Simulation summary

Crystal, Space group, System, Method, Remark, Result
a-InGaZnO (In:Ga:Zn = 2:3:1), -, "O atom (bonded to 1 In and 2 Ga at 1.85 to 2.17 Å), quenched structure 2, no defects", LAK on r2SCAN geometries, such values missed their lab check; a learned potential made the glass, nuclear quadrupole coupling constant C_Q of ¹⁷O 5.07 MHz
Ni/Si-terminated NiSi(111) with one Ni atom 0.5 Å below the surface replaced by O, -, "axis convention b < a < c, O relaxes away from the substitutional site", rev-vdW-DF2, "this method missed its lab check on pure metals; reference state: a whole plane shifted sideways, so it may depend on the slab's size", "impurity segregation energy, E(this site) − E(same site type 4.0 Å deep) -1.89 eV"
β-Si3N4(0001) with 6.0 OH and 6.0 NH per nm², -, "(cyclopentadienyl)tris(dimethylamido)hafnium adsorbed, 1.50 nm² cell, gas at 10 Pa", transition-state theory on rev-vdW-DF2//r2SCAN+rVV10, not checked against measurements; the slab has a lower form, "log10 of the equilibrium fractional coverage by the intact molecule at 250 °C, ignoring reactions -10.4"
adsorbate-free W (110) facet, -, "Cl atom (in Cl2Mo; bonded to Mo, and to W of the surface; one of 2 alike) of reacted MoCl5 (split into Cl2Mo (on W) and 3 × Cl (on W)), areal coverage of 0.88 per square nanometer", PBEsol ΔSCF on r2SCAN+rVV10 geometries, "its lab check passed, but had no case like this; other products may be lower", Cl 2p3/2 core-level binding energy relative to EF (calibrated against one experimental peak) 199.00 eV
sublimation Ga2(NEt2)2(tBu)2Cl2(s) → Ga2(NEt2)2(tBu)2Cl2(g), -, "molecular solid, P-1, 1 f.u. per primitive cell", rev-vdW-DF2, "this method missed its lab check on differences between like compounds; probably too high, as the crystal has no thermal expansion or disorder; a very soft mode may overstate the entropy and pressure", "ΔS_sub(298 K, 1 bar) 238 J/(mol K)"
"attack of OH⁻, accompanied by N(CH3)4⁺, that cleaves the Si–O bond of Si(OH)2F-OSiH3 (a molecular model of SiO2) in water", -, "3 additional explicit water molecules, 1 M preassociated etchant, associative pathway", LC-ωPBE-D3(BJ)/SMD//B3LYP-D4, this method missed its lab check, "Gibbs free energy of activation ΔG‡ at 25 °C for the greatest climb from the reactants or any previously reached minimum 54.1 kJ mol⁻¹; log10 k (Eyring, per bond, k in s⁻¹, 25 °C, 1 M preassociated etchant) 3.3"
BF on Mo(321) with 23.4 preadsorbed B atoms per nm², -, lateral cell area: 1.11 nm², RPBE//rev-vdW-DF2, the same calculation in rev-vdW-DF2 missed its lab check on clean surfaces; the layer has a lower arrangement that the search missed, "formation energy E_f with respect to gaseous BH3, HF and H2 -2.02 eV; change in adsorbate binding energy from the clean surface (positive = weakened, negative = strengthened) 0.32 eV"
gallium nitride (GaN), "P63mc, No. 186", "Ga primary knock-on atom (PKA), wurtzite, coordinated by 4 N, 192-atom supercell at 0 K, recoil away from a neighbor about 3° off their bond axis, 67° from the direction to a bonded neighbor, 72° from the c axis, impact parameter 1.3 Å with the Ga atom 4.3 Å ahead", r2SCAN molecular dynamics, not checked against measurements, stored defect energy after relaxation (24.8 eV PKA) 11.76 eV